Within PET-OMat-S (machine-learned potential), ScTe (scandium monotelluride) [P63/mmc, #194] ((0001) biaxial strain, ε∥ = +1.6%, ε⊥ = 0) is found to have a strain energy of 5.462 meV/atom and a direction-averaged in-plane stress σip (positive for tension) of 2.048 GPa.